Computed values

Calculations on Ga at the Sn position (GaSn) (site 1 of 2) in NaLiSn2Br6 (space group R3, rhombohedral) (1 in 6) with LDA yield a total spin magnetic moment of the cell of 1 Bohr magnetons and a largest single-site spin moment (m_max) of 0.319 Bohr magnetons.
With r²SCAN, we obtain for the neutral O vacancy (VO) (3-fold site) in ScHf2NbO8 (space group I-4, tetragonal) (24-atom cell) (remark: doubtful) a largest single-site spin moment (m_max) of 0.529 Bohr magnetons.